{"formula": "BaSrCa2Pd", "sg": "P4/mmm", "xc": "r²SCAN", "remark": "metallic, and in good metals electrons carry most of the heat", "Pugh ratio (K/G)": 1.91, "longitudinal elastic wave velocity (v_l) [km/s]": 3.38, "speed of sound (transverse waves) [km/s]": 1.88, "v_m [km/s]": 2.09, "Debye temperature (Θ_D) [K]": 180, "κ_min [W/mK]": 0.33}
{"formula": "Ba2IrAuZn6", "sg": "Fm-3m", "xc": "r²SCAN", "ε″ (interband, 3 eV)": 20, "ε″ (interband, 5 eV)": 5.5}
{"formula": "Cu2PdSi", "sg": "Cmcm", "xc": "r²SCAN", "shortest Cu–Si distance [Å]": 2.42, "shortest Pd–Si distance [Å]": 2.46}
{"formula": "Cr2RhPuO8", "sg": "Cmmm", "xc": "r2SCAN+U", "hull distance [meV per atom]": 62, "ρ [g/cm³]": 7.31, "formation enthalpy with spin-orbit coupling [eV per atom]": -2.199}
{"formula": "Sr2CoNpO6", "sg": "P21/c", "xc": "r2SCAN+U shifted to the HSE06 gap", "static index of refraction (electronic only)": 2.17, "clamped-ion dielectric permittivity ε(∞)": 4.71, "refractive index n (λ = 589 nm)": 2.27, "static electronic birefringence": 0.008, "double refraction for 589 nm light": 0.008, "Abbe number V_d": 15}
{"formula": "CuFeBr3Cl", "sg": "P1", "xc": "r2SCAN+U+rVV10", "average QTAIM atomic volume of Cu [Å3]": 14.7, "average QTAIM atomic volume of Fe [Å3]": 12.3, "average QTAIM atomic volume of Br [Å3]": 34.5, "average QTAIM atomic volume of Cl [Å3]": 30.0}
{"formula": "Ti5Ru6As", "sg": "Immm", "xc": "r²SCAN", "average QTAIM atomic volume of Ti [Å3]": 9.0, "average QTAIM atomic volume of Ru [Å3]": 18.4, "average QTAIM atomic volume of As [Å3]": 15.1}
{"formula": "EuPdSi", "sg": "P213", "xc": "r²SCAN", "magnetic moment [μ_B/atom]": 2.3}